Compound  System  Method  Remark  Isotropic ²⁵Mg hyperfine coupling a [MHz]  Axial ²⁵Mg hyperfine coupling b (A∥ = a + 2b) [MHz]
MgO (magnesium oxide)  manganese dopant on a magnesium site, charge +1, spin 2, about D4h symmetry, nucleus: Mg with 6 O at 2.07 to 2.12 Å, 2.99 Å from the atom with the most spin, mean of 4 alike  PBEsol on HSE06 geometries  the isotropic part lacks core polarization  -0.47  -0.18